(100)-oriented Co5Pt4Ni4 surface (I4/m), d_slab = 9.2 Å; r²SCAN; computed bandgap 0.00 eV
ScFe2Pt9 (P4/mmm); PBEsol+SOC (remark: not the ground state); density of states within about 0.4 eV of the Fermi energy 0.965 states/eV per atom; maximum spin magnetic moment on a single atom 3.257 Bohr magnetons; largest absolute orbital contribution to an atom's magnetic moment 0.069 Bohr magnetons
SmTl (Pm-3m), (110) surface, 5.5 Å film; r²SCAN; total magnetic moment per atom 3.08 Bohr magnetons per atom
Sc3CoAl3Sn2 (P31m), neutral vacancy on the aluminum sublattice (V(Al)), 27-atom supercell; r²SCAN; mean radial shift ⟨Δr⟩ of the defect's first neighbours (negative if inward) -0.025 Å; maximum change in position of a host atom 0.150 Å